Computed values

compound  space group  case  theory  remark  substitutional energy [eV]
In$_{4}$Au$_{3}$SnBi  P3m1, #156  $\mathrm{Zn_{In}}$ defect (site 4 of 4), substituted fraction x = 1/16  PET-MAD-S 1.6 (machine-learned potential)  -  0.3
FeSi$_{2}$  P4/mmm, #123  $\mathrm{Zr_{Fe}}$ defect, substituted fraction x = 1/8  LDA  doubtful: it includes the strain energy of another functional's geometry  3.7